First-principles data

low-density a-InGaZnO4 model with ρ = 4.75 g·cm⁻³, O atom (bonded to 1 In, 1 Ga and 1 Zn; 2.73 Å from the defect) at interstitial H (charge +1; as a hydroxyl; nearest metals In at 2.6 Å, In at 2.6 Å, Zn at 2.8 Å, In at 2.8 Å and Zn at 3.0 Å); LAK on r2SCAN geometries (remark: such values missed their lab check; a learned potential made the glass; the sign means little, as η is near 1); quadrupole coupling C_Q of ¹⁷O -4.05 MHz
the reaction CH2CCH* → CH2CC* + H* on Mo/N-terminated β-Mo2N(001); RPBE//rev-vdW-DF2 (remark: not checked against measurements; the program warned about an electronic state); reaction energy (each species adsorbed separately) -0.13 eV
O at an interstitial site in amorphous In-Ga-Zn oxide (In:Ga:Zn = 3:2:1 at. ratio), at a site where it rests at charge 0 as a peroxide ion, with O bonded to In at 2.12 Å, In at 2.18 Å, and O bonded to In at 2.19 Å, In at 2.25 Å; HSE06 (remark: a learned potential made the glass; not checked against measurements, and a related check on crystals missed; one site in one model); transition level above valence band (0/-2) 1.79 eV
dissociative electron attachment to gas-phase (CF3)2C=CH2 forming (CF3)2CCH⁻ + H, parent molecule: hexafluoroisobutene; ωB97M-V//ωB97X-D3(BJ) (remark: not checked against measurements); thermochemical threshold energy at 0 K 2.44 eV